Calculated properties

HSE06 on r2SCAN+rVV10 geometries gives wurtzite-structure AlN containing 16.7 at.% zinc and 16.7 at.% silicon relative to total cations ((0001) film, biaxial strain ε = +3%, one Al32Zn8Si8N48 quasirandom cell, lowest-lying unconstrained +P to −P path found, 48 f.u.) (remark: not checked against measurements) an activation barrier for ferroelectric switching of 81.4 meV per formula unit. DD-PBE0 on HSE06 geometries predicts that a complex of Si incorporated on the Al sublattice and C incorporated on the O sublattice in corundum (Al2O3) (spin-1 center in the +1 charge state, symmetry close to C1) has a total aluminum spin population of 0.17 electrons, a total carbon spin population of 1.46 electrons, a total oxygen spin population of 0.37 electrons and a total silicon spin population of 0.01 electrons. optB88-vdW//rev-vdW-DF2 gives the reaction Co(tmeda)Cl* + Al(C2H5)3Cl* → Co(tmeda)(C2H5)Cl* + Al(C2H5)2Cl* on Al/Co-terminated CoAl(110) (tmeda: tetramethylethylenediamine) (remark: the same calculation in rev-vdW-DF2 missed its lab check; the program warned about an electronic state; only an estimate, as no saddle converged) an activation energy E_a (reference: reactants adsorbed separately) of 1.93 eV. binary-encounter-Bethe (BEB) theory on G0W0 levels//ωB97X-D3(BJ) predicts that gaseous Co(EtCp)2 (name: bis(ethylcyclopentadienyl)cobalt) (remark: not checked against measurements) has a k_ion (Maxwellian electrons, k_BT = 2 eV) of 2.1e-15 m³/s, a k_ion (Maxwellian electrons, k_BT = 3 eV) of 1.2e-14 m³/s, a k_ion (Maxwellian electrons, k_BT = 5 eV) of 6.2e-14 m³/s and a k_ion (Maxwellian electrons, k_BT = 10 eV) of 2.9e-13 m³/s. optB86b-vdW predicts that the AbC AbC → AbC BcA sliding path of parallel bilayer MgI2 (anion positions in capital letters, lowest atomic plane first) (remark: not checked against measurements; sensitive to the choice of valence shells) has an E_bind in the AbC AbC stacking of 15.71 meV/Å^2, a sliding barrier relative to AbC AbC stacking of 16.75 meV per unit cell, a sliding barrier normalized by interface area, out of AbC AbC stacking of 1.125 meV/Å^2, a sliding barrier relative to AbC BcA stacking of 13.30 meV per unit cell and a maximum restoring shear stress for interlayer sliding away from AbC AbC stacking of 229 MPa. r2SCAN+rVV10 predicts that polar orthorhombic (Pca21) HfO2 with La on 12.5% of the cation sites, Si on 6.25% of the cation sites and compensating vacancies on 3.12% of the O sites (stress-free, one quasi-random Hf26La4Si2O62 cell, uniform polarization reversal with the polar and spacer layers swapping roles) has a volume per cation site at the transition state of 35.21 Å³ and a theoretical bandgap energy (at the transition state) of 4.55 eV. HSE06 ΔSCF on r2SCAN geometries gives a complex of interstitial H and Ga incorporated on the Ge sublattice in rutile GeO2 (charge 0, atom: Ga with 6 O at 1.88 to 2.06 Å, part of the defect) (remark: such values missed their lab check, which had only other elements) a Ga 2p binding energy minus that of gallium substituting for germanium in charge state -1 of 0.63 eV. RPBE//r2SCAN+rVV10 predicts that the reaction O-GaEt2* + OH → O-GaEt(OH)* + Et (ligand's substitution by a radical; following O-H* + GaEt3 → O-GaEt2* + C2H6; the grafted Ga is bonded to one O and one OH of the surface) on α-cristobalite SiO2(101) with 4.9 single silanols per nm² (1.63 nm² cell) (remark: not checked against measurements; an electron probably moves on adsorption; the surface has already gained unpaired spins) has an E_ads of the unreacted molecule (negative = bound) of -2.12 eV. LAK with a full core hole on r2SCAN geometries predicts that a random O atom in amorphous In-Ga-Zn oxide (In:Ga:Zn = 1:3:2) (defect-free) (remark: such values missed their lab check; a learned potential made the glass) has a center of gravity of the O K-edge absorption from 528 to 548 eV (mean of 64 sites, 1 eV broadening, energy scale calibrated to the measured ZnO peak) of 538.64 eV, a min E_centroid across 64 sites for O K-edge XAS (528–548 eV, 1 eV broadening, calibrated on the measured ZnO peak) of 538.17 eV, a highest O K-edge XAS centroid among 64 sites (528–548 eV window, 1 eV broadening, aligned to the experimental peak of ZnO) of 539.31 eV, a 1σ spread of the O K-edge absorption centroid over 64 sites of 0.23 eV, an E_centroid (O K-edge XAS, 528–548 eV, 1 eV broadening, calibrated to expt. ZnO peak, avg. of the 17 sites bonded to 2 Ga + 1 Zn) of 538.71 eV and a centroid of the O K-edge X-ray absorption spectrum between 528 and 548 eV, broadened by 1 eV, aligned to the experimental peak of ZnO and averaged over the 7 sites where O is coordinated by 3 Ga of 538.76 eV. HSE06 on r2SCAN geometries gives a Ga atom (bonded to 5 O; 3.24 Å from the defect) at an O vacancy holding one H (charge -1; as H on metal; the missing O was bonded to 1 In and 2 Ga; nearest metals Ga at 1.7 Å, In at 2.0 Å, Ga at 3.0 Å, Ga at 3.5 Å and Ga at 3.5 Å) in amorphous In-Ga oxide (In:Ga = 1:1) (remark: such values missed their lab check; a learned potential made the glass; it may ionize in a larger cell; metals trap two of the electrons, and in HSE06 such forms are almost never as stable as charge +1; includes a lasting rearrangement of the glass) a quadrupole interaction constant C_Q of the ⁷¹Ga nucleus of 17.1 MHz. HSE predicts that As replacing Al near the interface between an Al2O3 overlayer and cation-terminated In0.5Ga0.5As(001) (1.5 Å into the amorphous Al2O3 from interface 1, the upper cation-terminated (001) face of In0.5Ga0.5As against Al2O3, at a site bonded to 4 O) (remark: one site in one model; shallow levels aren't counted) has a charge state stable throughout the band gap of In0.5Ga0.5As of 0.00 e. r2SCAN-D4/SMD//B3LYP-D4 predicts that the aqueous cleavage of the Ge-N bond of GeF3-NHGe(OH)3 (a cluster model of the oxidised surface of a nitride of Ge) by HF (3 further explicit waters, etchant at 1 mol/L, an alternative to the lowest path found, associative path) (remark: this method missed its lab check) has a Gibbs free energy barrier at 25 °C (largest rise from the reactants or any preceding minimum) of 54.5 kJ mol⁻¹. ωB97M-V/C-PCM//B3LYP-D4 predicts that the aqueous oxidation of the Ge-Ge bond of Ge(GeH3)3-GeH3 (a cluster model of germanium) by H2O2 with HF (3 further explicit waters, etchant at 1 mol/L, its parts already together, one-step oxidation) (remark: this method missed its lab check; B3LYP-D4 and ωB97M-V disagree, so the saddle may be misplaced; probably too high, as this functional overestimates saddles with a long O-O bond; ωB97M-V's barriers for Ge and SiGe are far above those from measured etch rates) has a Gibbs free energy barrier at 25 °C (largest rise from the reactants or any preceding minimum) of 174.1 kJ mol⁻¹ and a lg(k/s⁻¹) per bond from Eyring theory at 25 °C and c(preassociated etchant) = 1 mol/L of -17.7. r2SCAN+rVV10 gives the reaction Hf(acnac)* + Cl* + Hacnac(g) → Hf(acnac)2* + HCl(g) (acnac = 4-iminopent-2-en-2-olate) at a top Hf atom (originally bonded to 4 O and 3 Cl) on chlorinated monoclinic HfO2(-111) surface at a Cl coverage of 9.2 nm⁻² (A = 1.31 nm² per surface cell) (remark: not checked against measurements; includes the strain of a crowded layer; may include a rearrangement of the surface) a reaction energy for uptake of the ligand of -0.28 eV. RPBE gives the C54 TiSi2(001)/wurtzite AlN(000-1) (N-terminated) coincidence interface with S at a substitutional Si site (interfacial area of 0.79 nm² per solute, 4:9 surface-cell matching, rotated 0.1°, strains of 2.5% and 1.9% applied to AlN, a the shortest and c the longest lattice axis) (remark: the same calculation in r2SCAN missed its lab check; an idealized interface, with no sites tried inside the AlN; may depend strongly on the coverage; the conductor would break within itself first; the fracture surfaces are metastable) a Rice-Wang strengthening energy per solute atom (positive = strengthening, negative = embrittling), solute remaining on the TiSi2 surface of -1.69 eV. r2SCAN+rVV10 gives the etch step (*Ge)GeHCl2 + H(g) → *Ge• + GeH2Cl2(g) (H• breaking the last Ge-Ge back bond) on Ge(111), with one H on each top Ge atom (1.25 nm² cell) (remark: its electronic state is in doubt) a reaction ZPE change, ΔZPE_rxn (separated products minus separated reactants) of 0.19 eV. HSE predicts that a complex of Sc incorporated on the Al sublattice and B incorporated on the Al sublattice in wurtzite AlN (space group P6_3mc, no. 186) (charge -1, spin 1/2, about C1 symmetry, nucleus: B with 4 N at 1.55 to 1.72 Å, part of the defect, 3.14 Å from the atom with the most spin) (remark: in a test radical the isotropic part was over 25% off the all-electron value) has an isotropic ¹¹B hyperfine coupling constant of 60.6 MHz and an axial part b of the boron-11 hyperfine tensor (where A∥ = a + 2b) of 2.50 MHz. HSE06 on r2SCAN+rVV10 geometries predicts that polar orthorhombic Hf0.5Zr0.5O2 (space group 29) with cation-site Sc at 12.5% and compensating O vacancies on 3.12% of the O sublattice ((001) film, biaxial strain ε = 0%, one Hf14Zr14Sc4O62 quasirandom cell, lowest-lying unconstrained +P to −P path found, 32 f.u.) has a theoretical bandgap energy (at the transition state) of 5.43 eV. LAK on r2SCAN geometries predicts that an O atom (bonded to 2 In, 1 Ga and 1 Zn; 3.37 Å from the defect) at an O vacancy with one H 2.6 Å away (charge -1; as H on metal; the missing O was bonded to 2 In and 2 Zn; the metals nearest to the vacant site are In at 1.6 Å, In at 1.9 Å, Zn at 2.6 Å, Zn at 2.7 Å and Zn at 2.9 Å) in amorphous indium gallium zinc oxide with an atomic ratio of In:Ga:Zn = 5:1:6 (remark: such values missed their lab check; a learned potential made the glass; it may ionize in a larger cell; metals trap two of the electrons, and in HSE06 such forms are almost never as stable as charge +1) has a C_Q(¹⁷O) of 3.45 MHz. r2SCAN+rVV10 predicts that a single Al adatom on Au(111) under 3% of biaxial tension (remark: this method missed its lab check on metal adatoms; the adatom is metastable, as it's lower once it enters or rearranges the surface) has a ΔE_ads from the free atom (negative = exothermic) of -3.909 eV. r2SCAN on HSE06 geometries gives Pd incorporated on the Si sublattice in β-Si3N4 (space group P6_3/m, no. 176) (charge 0, spin 1, about C1 symmetry, nucleus: N with 2 Si at 1.69 Å and 1 Pd at 1.95 Å, 1.95 Å from the atom with the most spin) (remark: the ground state is unsure; the sign means little, as η is near 1) a ¹⁴N quadrupole coupling constant e²qQ/h of -1.94 MHz. rev-vdW-DF2 gives Si2Cl6 adsorbed on a silicon-terminated CoSi2(111) slab precovered with 5.4 cobalt atoms per nm² (lateral cell area: 1.12 nm²) (remark: this method missed its lab check on clean surfaces) an adsorbate binding energy (negative = attractive) of -1.16 eV. PBE0-D3(BJ)/SMD//B3LYP-D4 gives Si-O scission of Si(C6H5)(OH)2-OSiH3 by H2O in pure water, modelling a low-k film or a silane-derived monolayer (associative route in pure H₂O, 3 explicit waters in addition to the reactants) (remark: this method missed its lab check; the change with temperature is unreliable) a base-10 logarithm of the per-bond Eyring rate (s⁻¹) in neat water at 80 °C of -1.0 and a base-10 logarithm of the per-bond Eyring rate (s⁻¹) in neat water at 160 °C of -0.1. RPBE//r2SCAN+rVV10 gives the etch step *TaBr + *Br → TaBr2(g) (the Ta is an adatom, and takes Br from the terrace) on Ta(110) with its terrace covered by 3.3 Br per nm² (A = 1.23 nm² per surface cell) (remark: not checked against measurements; its electronic state is in doubt) an E_rxn to the adsorbed product state of 0.34 eV and a ΔE_r to the lowest-energy adsorbed product found of -0.36 eV.